We ran r²SCAN on NbW<sub>2</sub>Mo<sub>4</sub> (space group C2/m, monoclinic) (+0.8% [001] uniaxial strain) and found that its lattice parameter a is 18.22 Å, its cell parameter along the b axis is 4.483 Å, its lattice parameter c is 2.774 Å, its calculated density is 12.44 g/cc, its average nearest-neighbour interatomic distance is 2.724 Å and its shortest Mo–neighbor distance in the first coordination shell is 2.706 Å.
We ran rev-vdW-DF2 on VHfCN (space group R3m) and found that its calculated band gap is 0.00 eV.
We ran GGA-PBEsol on D022 NbPd<sub>3</sub> (-3% (110) biaxial strain) and found that its calculated band gap is 0.00 eV.
We ran LDA on C9H7N3OSe (space group P-1) (remark: doubtful) and found that its orientationally averaged effective hole mass (harmonic average) is 4.766 m₀.
When Sc<sub>6</sub>PSb<sub>5</sub> (space group C2/m, monoclinic) (with the lattice vectors of Sc<sub>6</sub>PAs<sub>5</sub>) is calculated with HSE, the mean density of states in a window of roughly ±0.4 eV centred on E<sub>F</sub> is 0.141 states/eV per atom.
We ran HSE on ZnIn<sub>2</sub>SnO<sub>6</sub> (space group R3, rhombohedral) and found that its volume is 12.1 Å³/atom.
When ordered GaSe<sub>0.75</sub>S<sub>0.25</sub> (space group P6<sub>3</sub>mc, hexagonal) (P = 1.5 GPa) is calculated with r2SCAN+D3(BJ), the orientationally averaged effective hole mass (harmonic average) is 0.311 m₀.
We ran r²SCAN on Pt<sub>5</sub>Au (space group Cmmm, orthorhombic) and found that its volume is 15.7 Å³/atom.
We ran MACE-MPA-0 (machine-learned potential) on Ba3ZrTi2O9 (space group Pmm2) (+2% biaxial strain in the (010) plane) and found that its ΔE vs. the undeformed cell is 6.947 meV/atom and its mean biaxial stress (tension positive) is 3.741 GPa.
We ran CHGNet 0.3.0 (machine-learned potential) on Fe<sub>2</sub>PtNi<sub>5</sub> (space group Cmmm, orthorhombic) (+1.5% biaxial (001) strain at constant perpendicular cell length) and found that its ΔE vs. the undeformed cell is 4.141 meV/atom and its mean biaxial stress (tension positive) is 3.706 GPa.
We ran HSE on Y<sub>3</sub>Pt<sub>4</sub>As<sub>4</sub> (space group Immm, orthorhombic) and found that its calculated band gap is 0.00 eV.
When ordered GeS<sub>0.75</sub>Te<sub>0.25</sub> (space group C2/m, monoclinic) is calculated with r²SCAN, the calculated band gap is 0.24 eV.